According to ωB97M-V/SMD//B3LYP-D4, TS3 (aqueous Ga–N cleavage by HF<sub>2</sub>⁻, GaCl<sub>2</sub>(H<sub>2</sub>O)-NHGa(OH)<sub>2</sub>(H<sub>2</sub>O) cluster model of GaN) (3 further explicit waters, etchant at 1 mol/L, a path on which the metal first binds the new group; at this point: Ga-N breaks) has a bond order (Wiberg) of the Ga–N linkage to the departing fragment of 0.07, a partial charge on the central Ga from IAO population analysis of 1.12 e and an IAO partial charge of the leaving nitrogen atom of -1.01 e. At the ωB97M-V/SMD//B3LYP-D4 level, the intermediate species in Ga–N bond rupture via HCl attack on GaCl<sub>2</sub>(H<sub>2</sub>O)-NHGa(OH)<sub>2</sub>(H<sub>2</sub>O) (a molecular model of GaN) in aqueous medium (3 further explicit waters, etchant at 1 mol/L, its parts already together, a path on which the metal first binds the new group; at this point: with the bond whole and a new group other than water on the metal) shows a bond order (Wiberg) of the Ga–N linkage to the departing fragment of 0.54, a partial charge on the central Ga from IAO population analysis of 0.90 e and an IAO partial charge of the leaving nitrogen atom of -0.95 e.